| Formula | Case | Functional | Remark | Al 2p3/2 binding energy shift relative to the substrate peak [eV] |
|---|---|---|---|---|
| hydroxylated (0001) surface of α-Al2O3 with a bridging OH density of 15.3 nm⁻² | surface Al atom (bonded to 5 O; 1.4 Å below the adsorbate-free surface's top heavy atom) beside intact adsorbed SnF4, coverage 0.73 per nm² | PBEsol ΔSCF on r²SCAN+rVV10 geometries | its lab check passed, but had no case like this; at best metastable, as a reacted form is lower; a bond of the surface opens | 0.46 |